First-principles data

## gamma-PbCsI$_{3}$ (Pnma, no. 62), +0.5% biaxial strain in the (001) plane
HSE06 results
remark: without LO-TO splitting
top zone-centre optical mode: 114 1/cm

## Ge$_{3}$SeTe$_{2}$ (P3m1, no. 156), -1.2% biaxial strain in the (0001) plane
PET-OMat-S (machine-learned potential) results
remark: without LO-TO splitting
top zone-centre optical mode: 203 1/cm

## silver tin hydride (Ag$_{2}$SnH$_{6}$) (Fm$\bar{3}$m, no. 225)
PBEsol results
remark: without LO-TO splitting
top zone-centre optical mode: 1208 1/cm

## CdZnGe2Sb4 (I-4)
SevenNet-l3i5 (machine-learned potential) results
remark: without LO-TO splitting
top zone-centre optical mode: 187 1/cm

## ordered Ba$_{0.75}$Sr$_{0.25}$O (Pm$\bar{3}$m, no. 221)
r2SCAN results
remark: without LO-TO splitting
top zone-centre optical mode: 234 1/cm

## AgGaGeSe4 (I-4)
PBEsol results
remark: without LO-TO splitting
top zone-centre optical mode: 273 1/cm

## C$_{9}$Si (R3m, no. 160)
r2SCAN results
remark: without LO-TO splitting
top zone-centre optical mode: 1301 1/cm

## intermetallic Sc$_{5}$Au (C2/m, no. 12)
r2SCAN results
remark: without LO-TO splitting
top zone-centre optical mode: 229 1/cm

## ordered Mg$_{0.4}$Hg$_{0.2}$Zn$_{0.4}$Te (R3m, no. 160)
PBEsol results
remark: without LO-TO splitting
top zone-centre optical mode: 281 1/cm

## ScCd3AlO6 (R3m), at 8 GPa
MACE-MPA-0 (machine-learned potential) results
remark: without LO-TO splitting
top zone-centre optical mode: 671 1/cm

## tin oxide (SnO$_{2}$) (C2/m, no. 12)
r2SCAN results
remark: without LO-TO splitting
top zone-centre optical mode: 762 1/cm
measured: SnO2 (rutile, P42/mnm): highest zone-centre phonon = 777 cm⁻¹ (single crystal, B2g mode)

## intermetallic PtAg$_{3}$ (Pm$\bar{3}$m, no. 221), +2% uniaxial strain along [001], other dimensions held
MACE-MPA-0 (machine-learned potential) results
remark: without LO-TO splitting
top zone-centre optical mode: 153 1/cm

## ThCr2Si2-type Ni$_{2}$LaAs$_{2}$
r2SCAN results
remark: without LO-TO splitting
top zone-centre optical mode: 237 1/cm

## LuTaO4 (P2/c), +1.6% uniaxial strain along [010]
r2SCAN results
remark: without LO-TO splitting
top zone-centre optical mode: 821 1/cm

## Al$_{2}$GaAgIr$_{2}$Ti$_{3}$ (Amm2, no. 38)
PBEsol results
remark: without LO-TO splitting
top zone-centre optical mode: 360 1/cm

## intermetallic Cu$_{4}$Sn (I4/m, no. 87), +1.6% biaxial strain in the (001) plane
PBEsol results
remark: without LO-TO splitting
top zone-centre optical mode: 201 1/cm

## intermetallic ScAgCd$_{2}$ (Fm$\bar{3}$m, no. 225), +1.6% biaxial strain in the (111) plane
HSEsol results
remark: without LO-TO splitting
top zone-centre optical mode: 219 1/cm

## copper indium tin telluride (CuInSnTe$_{4}$) (I$\bar{4}$, no. 82)
LDA results
remark: without LO-TO splitting
top zone-centre optical mode: 186 1/cm

## SnSi$_{5}$C$_{6}$ (Pmm2, no. 25)
PBEsol results
remark: without LO-TO splitting
top zone-centre optical mode: 881 1/cm

## lithium copper hafnium bromide (LiCuHfBr$_{6}$) (R3, no. 146), +2.25% shear strain between [1-100] and [0001]
PET-OMat-S+D3(BJ) (machine-learned potential) results
remark: without LO-TO splitting
top zone-centre optical mode: 258 1/cm

## Be$_{2}$FrBO$_{3}$F$_{2}$ (R32, no. 155)
PBEsol results
remark: without LO-TO splitting
top zone-centre optical mode: 1280 1/cm

## ordered HgSe$_{0.25}$Te$_{0.75}$ (P3m1, no. 156), on the lattice of Hg4STe3
r2SCAN results
remark: without LO-TO splitting
top zone-centre optical mode: 165 1/cm

## hcp Ru, +3% uniaxial strain along [11-20]
PBEsol results
remark: without LO-TO splitting
top zone-centre optical mode: 266 1/cm

## beta-MnB
r2SCAN results
remark: without LO-TO splitting
top zone-centre optical mode: 777 1/cm